Q: What does DFT (r2SCAN) give for CdAl4Sb4Te (R3m)?
A: The mass per unit volume is 4.553 g cm⁻³, the average nearest-neighbor distance is 2.682 angstrom, the a-axis length is 4.401 angstrom, the unit-cell edge length c is 54.46 angstrom and the mean distance between the antimony site and the 4 closest atoms is 2.689 angstrom.

Q: What does r²SCAN+rVV10 give for SnTe (P3m1)?
A: The mass per unit volume is 5.726 g cm⁻³, the average nearest-neighbor distance is 2.952 angstrom, the a-axis length is 4.190 angstrom and the mean distance between the tellurium site and the 3 closest atoms is 2.952 angstrom.
Measurements on SnTe (cubic, Fm-3m) find a density of 6.45 g/cm³.

Task: estimate the DFT (r2SCAN) result for In5AlSb6 (Pmm2).
Answer: mass per unit volume 5.396 g cm⁻³, average nearest-neighbor distance 2.781 angstrom, a-axis length 4.592 angstrom, length of lattice vector b 13.78 angstrom, unit-cell edge length c 6.475 angstrom and mean distance between the antimony site and the 4 closest atoms 2.811 angstrom

Task: estimate the DFT (r2SCAN) result for TiBiS2 (P-6m2).
Answer: mass per unit volume 6.076 g cm⁻³, average nearest-neighbor distance 2.554 angstrom, a-axis length 3.440 angstrom, unit-cell edge length c 8.561 angstrom and mean distance between the sulfur site and the 3 closest atoms 2.464 angstrom

Q: What does DFT (r2SCAN) give for Mg2SiTeSe3 (Cm)?
A: The mass per unit volume is 3.619 g cm⁻³, the average nearest-neighbor distance is 2.400 angstrom, the a-axis length is 8.830 angstrom, the length of lattice vector b is 8.990 angstrom, the unit-cell edge length c is 6.634 angstrom and the conventional unit cell angle β is 129.8 deg.

Task: estimate the DFT (r2SCAN) result for B4NPAs2 (P-4m2).
Answer: mass per unit volume 4.450 g cm⁻³, average nearest-neighbor distance 1.901 angstrom, a-axis length 3.159 angstrom, unit-cell edge length c 8.901 angstrom and mean distance between the B site and its first-shell neighbors 1.913 angstrom

Task: estimate the rVV10 result for TiTeS (Cm).
Answer: mass per unit volume 4.708 g cm⁻³, average nearest-neighbor distance 2.560 angstrom, a-axis length 6.155 angstrom, length of lattice vector b 10.62 angstrom, unit-cell edge length c 6.822 angstrom and conventional unit cell angle β 100.1 deg

Task: estimate the DFT (r2SCAN) result for TaTiC (P31m).
Answer: mass per unit volume 9.958 g cm⁻³, average nearest-neighbor distance 2.142 angstrom, a-axis length 5.326 angstrom, unit-cell edge length c 4.905 angstrom and mean distance between the titanium site and the 3 closest atoms 2.132 angstrom